{"compound": "reduced-density amorphous InGaZnO4 (ρ = 5.53 g cm⁻³)", "system": "O atom (bonded to 1 In, 1 Ga and 1 Zn; 3.92 Å from the defect) at interstitial H (charge -1; as a hydroxyl; nearest metals Ga at 2.4 Å, Zn at 2.5 Å, Ga at 2.7 Å, In at 2.9 Å and Zn at 3.0 Å)", "method": "r²SCAN", "remark": "not checked against measurements; a learned potential made the glass; metals trap two of the electrons, and in HSE06 such forms are almost never as stable as charge +1; includes a lasting rearrangement of the glass; without the cell's charged background, about 0.2 eV higher per unit of positive charge; with the core hole its sign may differ", "O 1s XPS binding energy shift (initial-state approximation) referenced to the mean of all O sites in the defect-free film [eV]": -0.41, "change in the atom's initial-state O 1s binding energy on introducing the defect [eV]": -0.12}